## Pca2_1 Hf0.5Zr0.5O2 (001) slab in vacuum (6 cation layers), polar axis c, Hf and Zr in alternate planes, 1×2 cell, with 2 × (OH⁻ added on the positive face and H⁺ added on the negative face), doped with 1 La for Hf and 1 interstitial H per 53 Å² cell, dopants in the outermost cation layer at the polarization's negative face
PBEsol on r2SCAN+rVV10 geometries results
remark: not checked against measurements
dissolution energy of hexagonal La2O3 together with H2O (displaced host cations form monoclinic HfO2): -2.033 eV per La

## unsupported 6-cation-layer HfO2 (101) slab cleaved from the tetragonal P42/nmc phase, La one cation layer below the outermost, 2 La-for-Hf substitution and 1 missing O per 45 Å² cell, nothing adsorbed, axes of the 3.6 × 3.6 × 5.2 Å cell
one-shot HSE06 on r2SCAN+rVV10 orbitals and geometries results
remark: not checked against measurements; the doped film is only metastable
E_sol (from h-La2O3, releasing m-HfO2): -0.444 eV per La

## a free-standing (100) film of 6 cation layers cut from polar orthorhombic (Pca21) ZrO2, polar axis c, 1×2 cell, bare, doped with 1 La for Zr and 1 interstitial H per 51 Å² cell, dopants in the middle layers
PBEsol on r2SCAN+rVV10 geometries results
remark: not checked against measurements
dissolution energy of hexagonal La2O3 together with H2O (displaced host cations form monoclinic ZrO2): 0.428 eV per La
unsigned change in vacuum-level step relative to the undoped film: 0.14 eV